Calculated properties

Ru_W with an adjacent Se vacancy in freestanding single-layer 2H-WSe2 by rev-vdW-DF2 -> equilibrium charge state at midgap 0.00 e
Nb on S's site in free-standing monolayer 2H-WS2 by dielectric-dependent range-separated hybrid r2SCAN -> equilibrium charge state at midgap 0.00 e, maximum stable charge state 1 e, most negative thermodynamically stable charge -1 e